compound; symmetry; expt.; method; remark; heat of formation [eV/atom]
orthorhombic GaAlPBi; Pmm2; -; BLYP; -; -0.3
orthorhombic BeCd3Se2Te2; Cmm2; -; PBEsol; -; -0.4
triclinic RbAlBr6; P1; -; LDA; doubtful: it includes the strain energy of another functional's geometry; -1.3
orthorhombic Cd5S2Se3; Imm2; -; PET-MAD-S 1.6 (machine-learned potential); -; -0.8
HfZrGe2Sb2; Imma; -; PET-OMAD-S (machine-learned potential); -; -0.6
rhombohedral BaIrH6; R-3m; -; SevenNet-0 (machine-learned potential); -; -0.4
trigonal RbCdIrCl6; P312; -; LAK; doubtful: it includes the strain energy of another functional's geometry; -1.4
tetragonal HfPtPd2; P4/mmm; -; SCAN; -; -1.1
rhombohedral Pt5Pd3; R-3m; -; r2SCAN; -; 0.0
trigonal TaPd2P2; P-3m1; -; LAK; -; -0.4
monoclinic ZrTiGe2Si2; C2/m; -; HSE06; doubtful: it includes the strain energy of another functional's geometry; -0.3
Sr4SnSi2GeO12; P1; -; r²SCAN+rVV10; -; -2.8
Ge2Sn2S3Se; Cm; -; N12; -; -0.3
cubic HfV3C4; Pm-3m; -; RPA@r²SCAN; doubtful: it includes the strain energy of another functional's geometry; -0.5
cubic TiVMoCo; F-43m; -; LDA; -; -0.2
Sr2Li2HfSe5; C2/m; -; PBEsol; -; -1.6
tetragonal Ca2RuN2; I4/mmm; -; PET-MAD-S 1.6 (machine-learned potential); -; -0.7
Fr2NaTl3Cl6; Amm2; -; PBEsol; -; -1.4
alpha-As2Te3; C2/m; formation enthalpy = -9 kcal/mol (298 K); r²SCAN+D3(BJ); -; 0.0
orthorhombic AgHg2BSe2S2; Pmn21; -; HSE06; -; -0.3
trigonal Ti2Sn3S7Se3; P3m1; -; HSE06+D3(BJ); -; -0.9
YTeF; P-6m2; -; RPA@r²SCAN; -; -2.8
cubic BaLu2Se4; Fd-3m; -; r2SCAN; -; -2.1
tetragonal TiCuZn; P4mm; -; AM05; doubtful: it includes the strain energy of another functional's geometry; -0.1
monoclinic MgAu2Al; Cm; -; PBEsol; -; -0.5
PtMnTe4; P2/m; -; HSE06; "not the ground state; doubtful: it includes the strain energy of another functional's geometry"; -0.4
tetragonal PdIn2; I4/mcm; -; WC; -; -0.4
tetragonal ZrIn2Ga; I4/mmm; -; PET-MAD-S 1.6 (machine-learned potential); -; -0.4
monoclinic Cd2HgZnS4; Cm; -; HSE06; -; -0.7
TaTiVCu; Ama2; -; SevenNet-0 (machine-learned potential); -; 0.0
orthorhombic Ti2TaGe2Si4; C222; -; HSE06; -; -0.5
monoclinic Ca6Al2N; C2/m; -; r2SCAN; -; -0.4